[r²SCAN] Sr2(NO3)(OH)3 (P-62m): largest electro-optic tensor element r_ij = 0.08 pm/V, largest product of the cubed refractive index and the Pockels coefficient = 0.39 pm/V, maximum n³r/ε with ε along the applied field = 0.05 pm/V
[r²SCAN] sodalite-type Sr4Al6O12Se: largest electro-optic tensor element r_ij = 1.23 pm/V, largest product of the cubed refractive index and the Pockels coefficient = 5.62 pm/V, maximum n³r/ε with ε along the applied field = 0.62 pm/V, index of refraction = 1.66
[r2SCAN and r2SCAN+rVV10] CdZnTeSe (Cc): largest electro-optic tensor element r_ij = 4.67 pm/V, largest product of the cubed refractive index and the Pockels coefficient = 91.1 pm/V, maximum n³r/ε with ε along the applied field = 8.81 pm/V
[r2SCAN and r2SCAN+rVV10] AuInSe2 (I-42m): largest electro-optic tensor element r_ij = 3.00 pm/V, largest product of the cubed refractive index and the Pockels coefficient = 53.5 pm/V, maximum n³r/ε with ε along the applied field = 5.10 pm/V
[r2SCAN and r2SCAN+rVV10] CaAg2SnS4 (I-42m): largest electro-optic tensor element r_ij = 4.22 pm/V, largest product of the cubed refractive index and the Pockels coefficient = 57.3 pm/V, maximum n³r/ε with ε along the applied field = 6.69 pm/V
[r2SCAN and r2SCAN+rVV10] ordered Cd0.8Zn0.2Se (R3m): largest electro-optic tensor element r_ij = 4.62 pm/V, largest product of the cubed refractive index and the Pockels coefficient = 78.0 pm/V, maximum n³r/ε with ε along the applied field = 8.01 pm/V
[r2SCAN and r2SCAN+rVV10] MgCd7Te8 (F-43m): largest electro-optic tensor element r_ij = 5.86 pm/V, largest product of the cubed refractive index and the Pockels coefficient = 110 pm/V, maximum n³r/ε with ε along the applied field = 11.1 pm/V, index of refraction = 2.66
[r²SCAN] Sr6Bi2O11 (P1): largest electro-optic tensor element r_ij = 2.10 pm/V, largest product of the cubed refractive index and the Pockels coefficient = 16.4 pm/V, maximum n³r/ε with ε along the applied field = 1.32 pm/V
[r2SCAN and r2SCAN+rVV10] BaAu2SiSeS3 (P1): largest electro-optic tensor element r_ij = 6.25 pm/V, largest product of the cubed refractive index and the Pockels coefficient = 90.5 pm/V, maximum n³r/ε with ε along the applied field = 7.11 pm/V
[r2SCAN and r2SCAN+rVV10] ordered Mg0.5Zn0.5Se (P-4m2): largest electro-optic tensor element r_ij = 1.44 pm/V, largest product of the cubed refractive index and the Pockels coefficient = 17.2 pm/V, maximum n³r/ε with ε along the applied field = 2.18 pm/V
[r²SCAN] ScAlCO (P63mc): largest electro-optic tensor element r_ij = 7.05 pm/V, largest product of the cubed refractive index and the Pockels coefficient = 94.6 pm/V, maximum n³r/ε with ε along the applied field = 7.13 pm/V
[r²SCAN] LiGeBO4 (I-4): largest electro-optic tensor element r_ij = 1.45 pm/V, largest product of the cubed refractive index and the Pockels coefficient = 7.06 pm/V, maximum n³r/ε with ε along the applied field = 1.14 pm/V
[r²SCAN] YSi3N5 (P212121): largest electro-optic tensor element r_ij = 0.31 pm/V, largest product of the cubed refractive index and the Pockels coefficient = 3.34 pm/V, maximum n³r/ε with ε along the applied field = 0.27 pm/V
[r²SCAN] Ag2MgGeO4 (I-4): largest electro-optic tensor element r_ij = 9.15 pm/V, largest product of the cubed refractive index and the Pockels coefficient = 78.5 pm/V, maximum n³r/ε with ε along the applied field = 7.54 pm/V
[r2SCAN and r2SCAN+rVV10] YInSeS (P-6m2): largest electro-optic tensor element r_ij = 1.04 pm/V, largest product of the cubed refractive index and the Pockels coefficient = 22.7 pm/V, maximum n³r/ε with ε along the applied field = 0.91 pm/V
[r2SCAN and r2SCAN+rVV10] MgAl2Se4 (I-4): largest electro-optic tensor element r_ij = 1.69 pm/V, largest product of the cubed refractive index and the Pockels coefficient = 18.9 pm/V, maximum n³r/ε with ε along the applied field = 2.56 pm/V